First-principles data

* Ca3Mg4 (P63/m, no. 176), neutral point defect v_Ca, 28-atom cell, Mg-rich: MS0 (remark: doubtful: it includes the strain energy of another functional's geometry) formation enthalpy 0.7 eV
* TaMo7N8 (Cm, no. 8), neutral point defect v_Mo (site 4 of 5), 32-atom cell, from the pure elements: PBEsol formation enthalpy 1.5 eV
* In3Ga4As7 (P1), neutral Ga vacancy (site 4 of 4), 28-atom cell, from the pure elements: N12 (remark: doubtful: it includes the strain energy of another functional's geometry) formation enthalpy 3.3 eV
* YSeF (Pnma), neutral Y vacancy, 24-atom cell, from the pure elements: OFR2 (remark: doubtful: it includes the strain energy of another functional's geometry) formation enthalpy 8.4 eV
* Hf3Co2Ni2Si5 (Pmm2, no. 25), neutral point defect H_i, 24-atom cell, from the pure elements: r2SCAN+rVV10 (remark: doubtful: it includes the strain energy of another functional's geometry) formation enthalpy 0.1 eV
* MgZn2O3 (P-3m1, no. 164), neutral point defect H_i, 48-atom cell, from the pure elements: HSE06 (remark: doubtful: it includes the strain energy of another functional's geometry) formation enthalpy 2.8 eV
* Sn3PtS4Se4 (P3m1, no. 156), neutral point defect v_Pt, 48-atom cell, from the pure elements: PET-OMat-S (machine-learned potential) (remark: doubtful: it includes the strain energy of another functional's geometry) formation enthalpy 4.3 eV
* SrAg5 (F-43m), neutral O interstitial, 24-atom cell, Ag-rich: N12 (remark: doubtful: it includes the strain energy of another functional's geometry) formation enthalpy -1.5 eV
* Y3Sc4AlN8 (P2, no. 3), neutral point defect Sc_Y (site 3 of 3), 32-atom cell, from the pure elements: PET-OMat-S (machine-learned potential) formation enthalpy -0.6 eV
* WMo3S2Te6 (Pmm2, no. 25), neutral point defect S_Te (site 2 of 3), 24-atom cell, from the pure elements: r2SCAN (remark: doubtful: it includes the strain energy of another functional's geometry) formation enthalpy -0.8 eV
* InAl7PAs7 (Cm, no. 8), neutral point defect v_Al (site 1 of 5), 32-atom cell, from the pure elements: LDA (remark: doubtful: it includes the strain energy of another functional's geometry) formation enthalpy 4.0 eV
* KAgSiF6 (P312, no. 149), neutral point defect K_i, 27-atom cell, from the pure elements: BEEF-vdW formation enthalpy -1.2 eV
* Ti2PdSi2 (C2/m), neutral Ti vacancy (site 1 of 2), 30-atom cell, from the pure elements: r2SCAN formation enthalpy 2.7 eV
* CoNi4Cu3 (P2/m, no. 10), neutral point defect v_Ni (next to 4 Co, 2 Cu and 6 Ni), 32-atom cell, from the pure elements: SevenNet-l3i5 (machine-learned potential) formation enthalpy 1.5 eV
* CdZnTe2 (R3m), neutral Te-on-Cd antisite (site 4 of 4), 48-atom cell, from the pure elements: PET-OMat-S (machine-learned potential) formation enthalpy 2.1 eV
* Bi3SbSTe5 (Cm, no. 8), neutral point defect Bi_Te (site 2 of 5), 30-atom cell, from the pure elements: LDA formation enthalpy 1.1 eV
* Rb3K2AgSb2 (R-3m), neutral Rb vacancy (next to 6 K, 2 Rb and 6 Sb), 32-atom cell, from the pure elements: r2SCAN formation enthalpy 1.1 eV
* ScPdZn4 (F-43m), neutral Pd vacancy, 24-atom cell, from the pure elements: HSE06 (remark: doubtful: it includes the strain energy of another functional's geometry) formation enthalpy 2.4 eV
* Hf3ZrTiN5 (R3m, no. 160), neutral point defect v_Zr, 40-atom cell, from the pure elements: PET-OMat-S (machine-learned potential) formation enthalpy 2.2 eV
* Cs2MgCdP2 (P-4m2), neutral P vacancy, 24-atom cell, from the pure elements: SevenNet-l3i5 (machine-learned potential) formation enthalpy 1.4 eV
* Sr3Pd4Sb4 (Immm), neutral Sr interstitial, 33-atom cell, from the pure elements: HSE06 (remark: doubtful: it includes the strain energy of another functional's geometry) formation enthalpy 1.1 eV
* CaPt2ZnSi (P4/nmm, no. 129), neutral point defect v_Pt (5-fold site), 30-atom cell, from the pure elements: r2SCAN formation enthalpy 2.5 eV
* cristobalite-type germania (P41212, no. 92), neutral point defect H_i, 24-atom cell, O-rich: revTPSS (remark: doubtful: it includes the strain energy of another functional's geometry) formation enthalpy 1.7 eV
* Fe2PtNi (I4/mmm, no. 139), neutral point defect v_Ni, 32-atom cell, from the pure elements: r2SCAN formation enthalpy 1.8 eV
* calcium iodide (R-3m, no. 166), neutral point defect v_I, 36-atom cell, I-rich: r2SCAN+rVV10 formation enthalpy 4.1 eV
* TiRh6Al5 (Cmmm, no. 65), neutral point defect v_Al (site 1 of 3), 36-atom cell, from the pure elements: r2SCAN formation enthalpy 2.1 eV
* Ca3Ag2Zn7 (C2/m), neutral Ca-on-Ag antisite, 36-atom cell, from the pure elements: N12 (remark: doubtful: it includes the strain energy of another functional's geometry) formation enthalpy 0.8 eV
* BaNi3Ge2 (P63/mmc, no. 194), neutral point defect v_Ni (12-fold site), 36-atom cell, from the pure elements: PBEsol formation enthalpy 0.9 eV
* Zr3W3Al2C4 (P-3m1, no. 164), neutral point defect Al_C (site 1 of 2), 48-atom cell, from the pure elements: PET-MAD-S 1.6 (machine-learned potential) formation enthalpy 4.8 eV
* Ti4FeZn (P4/mmm, no. 123), neutral point defect v_Ti (13-fold site), 24-atom cell, from the pure elements: PBEsol formation enthalpy 3.5 eV
* Pt7Al (Fm-3m), neutral Pt vacancy (next to 2 Al and 10 Pt), 32-atom cell, Al-rich: HSE06 (remark: doubtful: it includes the strain energy of another functional's geometry) formation enthalpy 0.6 eV
* Hf3Zr4CN6 (P1, no. 1), neutral point defect v_N (site 2 of 6), 28-atom cell, from the pure elements: r2SCAN formation enthalpy 3.4 eV